formula; space group; case; theory; result; lab value
CaSnCl4; C2/m; on the lattice of CaSnBr4; r2SCAN+rVV10; electron effective mass 1.02 m_e; -
C22H32Se4; P-1; on the lattice of C22H32S4; rVV10; hole effective mass (harmonic mean over directions) 1.277 m_e; -
BaS; Pm-3m; at 3 GPa; DD-r2SCANH; calculated E_g 2.71 eV; BaS (Fm-3m) at ambient pressure: band gap 3.78 eV
Zr2S2SeTe; Cm; -; hybrid DFT (HSE06); calculated E_g 0.47 eV; -